According to Boltzmann equation in PET-MAD, on a structure that the potential relaxed and DFT didn't, BiCuO2 (C2/c) (temperature: 300) has a proportion of lattice thermal conductivity due to interband phonon tunnelling at 300 K (Boltzmann transport, machine-learned interatomic potential) of 5.00 %, a relative weight of the four-phonon channel in the scattering of phonons that carry heat, from MLIP-based Boltzmann transport at 300 K of 14.0 %, a phonon mean free path at 50% cumulative lattice thermal conductivity at 300 K (BTE, machine-learning potential) of 14.6 nm, a κ$_L$ along a at 300 K (MLIP, BTE) of 3.94 W m-1 K-1, a MLIP-BTE κ$_l$ ∥ b at 300 K of 0.84 W m-1 K-1 and a κ$_L$,c(300 K) from MLIP + phonon BTE of 3.12 W m-1 K-1.
At the Boltzmann equation in PET-OMat, on a structure that the potential relaxed and DFT didn't level, Bi$_2$CuO$_4$ (P4/ncc, no. 130) (temperature: 300) shows a proportion of lattice thermal conductivity due to interband phonon tunnelling at 300 K (Boltzmann transport, machine-learned interatomic potential) of 9.72 %, a relative weight of the four-phonon channel in the scattering of phonons that carry heat, from MLIP-based Boltzmann transport at 300 K of 6.9 %, a phonon mean free path at 50% cumulative lattice thermal conductivity at 300 K (BTE, machine-learning potential) of 47.6 nm, a κ$_L$ along a at 300 K (MLIP, BTE) of 3.25 W m-1 K-1, a MLIP-BTE κ$_l$ ∥ b at 300 K of 3.25 W m-1 K-1 and a κ$_L$,c(300 K) from MLIP + phonon BTE of 3.64 W m-1 K-1.
At the Boltzmann equation in PET-MAD, on a structure that the potential relaxed and DFT didn't level, ZnGeSi2C2N2 (No. 115) (temperature: 300) shows a proportion of lattice thermal conductivity due to interband phonon tunnelling at 300 K (Boltzmann transport, machine-learned interatomic potential) of 0.21 %, a relative weight of the four-phonon channel in the scattering of phonons that carry heat, from MLIP-based Boltzmann transport at 300 K of 3.2 %, a phonon mean free path at 50% cumulative lattice thermal conductivity at 300 K (BTE, machine-learning potential) of 235.0 nm, a κ$_L$ along a at 300 K (MLIP, BTE) of 101.39 W m-1 K-1, a MLIP-BTE κ$_l$ ∥ b at 300 K of 101.39 W m-1 K-1 and a κ$_L$,c(300 K) from MLIP + phonon BTE of 46.32 W m-1 K-1.
At the Boltzmann equation in PET-MAD, on a structure that the potential relaxed and DFT didn't level, FeRuP8 (P2/m) (temperature: 300) shows a proportion of lattice thermal conductivity due to interband phonon tunnelling at 300 K (Boltzmann transport, machine-learned interatomic potential) of 0.47 %, a relative weight of the four-phonon channel in the scattering of phonons that carry heat, from MLIP-based Boltzmann transport at 300 K of 4.0 %, a phonon mean free path at 50% cumulative lattice thermal conductivity at 300 K (BTE, machine-learning potential) of 68.2 nm, a κ$_L$ along a at 300 K (MLIP, BTE) of 27.41 W m-1 K-1, a MLIP-BTE κ$_l$ ∥ b at 300 K of 32.08 W m-1 K-1 and a κ$_L$,c(300 K) from MLIP + phonon BTE of 28.51 W m-1 K-1.